DFT results

## Zn3SeS2 (Cc)
DD-RSH-CAM with spin-orbit coupling results
calculated excess of the smallest direct bandgap over the fundamental bandgap at the DD-RSH-CAM level: 0.00 eV

## FeSi-type ruthenium monosilicide (P2₁3)
DD-RSH-CAM with spin-orbit coupling results
calculated excess of the smallest direct bandgap over the fundamental bandgap at the DD-RSH-CAM level: 0.10 eV

## AgC₂O₂ (P2₁/c)
DD-RSH-CAM with spin-orbit coupling results
calculated excess of the smallest direct bandgap over the fundamental bandgap at the DD-RSH-CAM level: 0.05 eV

## tristrontium aluminate (I4/mmm)
DD-RSH-CAM with spin-orbit coupling results
calculated excess of the smallest direct bandgap over the fundamental bandgap at the DD-RSH-CAM level: 0.29 eV

## Mg₅SeS₄ (R3̄m)
DD-RSH-CAM with spin-orbit coupling results
calculated excess of the smallest direct bandgap over the fundamental bandgap at the DD-RSH-CAM level: 0.91 eV

## Cd5Se4S (P3m1)
DD-RSH-CAM with spin-orbit coupling results
calculated excess of the smallest direct bandgap over the fundamental bandgap at the DD-RSH-CAM level: 0.00 eV

## Ca3Si2O6(OH)2·2H2O (Cc)
DD-RSH-CAM results
calculated excess of the smallest direct bandgap over the fundamental bandgap at the DD-RSH-CAM level: 0.07 eV

## CdZn₄O₅ (I4̄m2)
DD-RSH-CAM with spin-orbit coupling results
calculated excess of the smallest direct bandgap over the fundamental bandgap at the DD-RSH-CAM level: 0.00 eV

## yttrium hafnate pyrochlore
DD-RSH-CAM with spin-orbit coupling results
calculated excess of the smallest direct bandgap over the fundamental bandgap at the DD-RSH-CAM level: 0.00 eV

## Ba₂HfO₄ (I4/mmm)
DD-RSH-CAM with spin-orbit coupling results
calculated excess of the smallest direct bandgap over the fundamental bandgap at the DD-RSH-CAM level: 0.13 eV

## olivine-type Cd2GeO4 (Pnma)
DD-RSH-CAM with spin-orbit coupling results
calculated excess of the smallest direct bandgap over the fundamental bandgap at the DD-RSH-CAM level: 0.00 eV

## CuHg₂AlS₄ (I4̄)
DD-RSH-CAM with spin-orbit coupling results
calculated excess of the smallest direct bandgap over the fundamental bandgap at the DD-RSH-CAM level: 0.00 eV

## GaAl₂P₃ (Cc)
DD-RSH-CAM with spin-orbit coupling results
calculated excess of the smallest direct bandgap over the fundamental bandgap at the DD-RSH-CAM level: 0.36 eV

## CaY₂S₄ (Pnma)
DD-RSH-CAM with spin-orbit coupling results
calculated excess of the smallest direct bandgap over the fundamental bandgap at the DD-RSH-CAM level: 0.00 eV

## Mg2CdZnS4 (I-42m)
DD-RSH-CAM with spin-orbit coupling results
calculated excess of the smallest direct bandgap over the fundamental bandgap at the DD-RSH-CAM level: 0.00 eV

## Tl2S (R3)
DD-RSH-CAM with spin-orbit coupling results
calculated excess of the smallest direct bandgap over the fundamental bandgap at the DD-RSH-CAM level: 0.14 eV